Simulation summary

The (010) surface of HfTiSe4 (Pc) (19.4 Å film) was studied in DFT-PBEsol, where its mean distance to the nearest neighbour equals 2.562 Å, its distance between the film's outermost nuclei equals 18.90 Å and its shortest distance between two atoms equals 2.456 Å.